Computed values

[learned potential, on a structure that it relaxed and DFT didn't] ZrRuSb(1 1 0) surface (F-43m, No. 216): adsorption energy of CO by a learned potential, on a structure that it relaxed and DFT didn't = -2.35 eV
[learned potential, on a structure that it relaxed and DFT didn't] ZrTa2AlC2(10-10) surface (P63/mmc, No. 194), slab: large: adsorption energy of CO by a learned potential, on a structure that it relaxed and DFT didn't = -1.23 eV
[learned potential, on a structure that it relaxed and DFT didn't] Zr2NiAl3(02-21) surface (R-3m, No. 166): adsorption energy of CO by a learned potential, on a structure that it relaxed and DFT didn't = -2.03 eV
[learned potential, on a structure that it relaxed and DFT didn't] Ni2GeAs(10-10) surface (P-6m2, No. 187): adsorption energy of CO by a learned potential, on a structure that it relaxed and DFT didn't = -0.68 eV